Calculated properties

wurtzite GaN, interstitial Pt atom, charge +1, spin 1/2, about C1 symmetry, nucleus: Ga with 4 N at 1.90 to 1.95 Å, 3.6 Å from the atom with the most spin
functional: hybrid DFT (HSE06)
⁶⁹Ga nuclear quadrupole coupling eQV_zz/h: -9.11 MHz
ηQ: 0.36
site spin magnetisation (Voronoi-cell integration): 0.003 electrons
Ns↑ − Ns↓ in the atom's PAW sphere: -0.002 electrons
p-projected spin magnetization within the atom's PAW sphere: -0.003 electrons
d-projected spin magnetization within the atom's PAW sphere: 0.005 electrons